Calculated properties

perovskite KTaO3 with 4 Nb for Ta in 8 formula units (one quasi-random cell, stress-free, space group Cc) was studied in r2SCAN+rVV10 (remark: not checked against measurements), where its mean K–X distance (X = bonded atom) equals 2.821 angstrom, its shortest bond distance involving potassium equals 2.770 angstrom, its effective co-ordination number of potassium equals 11.9, its maximum atomic displacement of K relative to its ideal position equals 0.06 angstrom, its mean Ta–X distance (X = bonded atom) equals 1.990 angstrom and its shortest bond distance involving tantalum equals 1.934 angstrom.